PET-MAD-S 1.6 (machine-learned potential) gives HfTaNbC₃ in P3m1 (under biaxial strain of -1.2% in the (112̄0) plane) a ΔE vs. the undeformed cell of 5.181 meV per atom and an average of the two in-plane principal stresses (tension taken as positive) of -6.160 GPa.

optB88-vdW predicts that boron nitride (BN) in F4̄3m (ε = +2.4% along [001], all other strain components zero) has a ΔE vs. the undeformed cell of 7.904 meV per atom and a uniaxial stress (tension positive) of 18.36 GPa.